crystal  symmetry  system  functional  formation energy E_f [eV]
SiGe5N8  Pm, No. 6  neutral N monovacancy (site 5 of 8), supercell size: 28 atoms, reference: pure elements  SevenNet-l3i5 (machine-learned potential)  1.94
monoclinic hafnium dioxide  -  neutral Hf monovacancy, Hf-rich case, periodic cell with 24 atoms  PBE  16.29